Computed values

Task: estimate the r2SCAN result for B on Si's site next to Mg on Si's site in alpha-quartz SiO2 [P3221] (charge 0, C1 symmetry, atom: the defect's B, with 3 O as neighbours).
Answer: maximum eigenvalue of the atom's 3×3 on-site Hessian block (all other atoms frozen) 54.3 eV/Å², middle eigenvalue of the on-site force-constant matrix with all other atoms held fixed 48.6 eV/Å² and minimum principal value of the onsite force-constant tensor Φii (all other atoms clamped) 14.6 eV/Å²

Q: What does r2SCAN give for a defect pair of F on the C site and Ti on the Si site in 4H-SiC [P6₃mc] (4H polytype, charge -1, C1 symmetry, atom: the defect's F, with 1 Si and 1 Ti as neighbours)?
A: The maximum eigenvalue of the atom's 3×3 on-site Hessian block (all other atoms frozen) is 39.4 eV/Å², the middle eigenvalue of the on-site force-constant matrix with all other atoms held fixed is 3.68 eV/Å² and the minimum principal value of the onsite force-constant tensor Φii (all other atoms clamped) is 3.45 eV/Å².

Q: What does r2SCAN give for a defect pair of substitutional C and F at an interstitial site in c-Si (charge +1, C1 but nearly Cs symmetry, atom: the defect's F, with 2 Si as neighbours)?
A: The maximum eigenvalue of the atom's 3×3 on-site Hessian block (all other atoms frozen) is 19.2 eV/Å², the middle eigenvalue of the on-site force-constant matrix with all other atoms held fixed is 2.32 eV/Å² and the minimum principal value of the onsite force-constant tensor Φii (all other atoms clamped) is 1.43 eV/Å².